First-principles data

r2SCAN predicts that BaAc9Ge2Se8 (P4/nmm) has a magnetic moment of 0.00 μB per atom.

PBE0 predicts that sodium orthotitanate (Cmcm) has a volume of 14.0 Å³ per atom.

r2SCAN predicts that the (111) facet of Sc3InO6 (scandium indium oxide) (Ia-3) has an ionization energy of 6.46 eV.

r2SCAN+U+rVV10 predicts that CuAl3Si2O9 (Cm) has a bulk modulus of 72 GPa.

r2SCAN gives Sc8InSe3S9 (P-3m1) a formation energy of -1.95 eV per atom.

HSE06 predicts that Ba2PtSe (barium platinum selenide) (P63/mmc) has a calculated band gap of 1.45 eV.

r2SCAN predicts that intermetallic NiZn2(10-10) surface (P-62m) (no spin) has a surface energy of 1.47 J/m².

r2SCAN predicts that PaTa (P4/nmm) has a volume of 21.1 Å³ per atom.